DFT results

Formula  Case  Method  Remark  Bader charge of the reacting Cu atom at the transition state [e]  Bader charge of the reacting Ru atom at the transition state [e]  Bader charge of the reacting O atom at the transition state [e]
clean Cu(111)  reaction RuO4 → RuO3* + O* at a full inhibitor layer of octylphosphonic acid (bound by OctPO3H2 → PC8H18O3* + ½ H2; 5.4 per nm²), 1.48 nm² of surface per supercell  r2SCAN+rVV10  the inhibitors move aside, over an unknown barrier  0.45  1.75  -1.11